First-principles data

| Compound | Case | Functional | Remark | Co 2p3/2 binding energy (referenced to the Fermi level, calibrated to one measured line) [eV] |
|---|---|---|---|---|
| uncovered (0001) face of cobalt | surface Co atom (bonded to 9 Co, and to Cl and Si of the adsorbate; 0.1 Å above the adsorbate-free surface's top heavy atom; one of 2 alike) beside the adsorbed product of the step SiCl4 → SiCl3* + Cl*, adsorbate coverage of 1.19 per nm² | PBEsol ΔSCF on r2SCAN+rVV10 geometries | its lab check passed, but had no case like this; its calibration, in a metal, may not carry over; the product may have lower forms; about the mean of a spin-split line | 778.17 |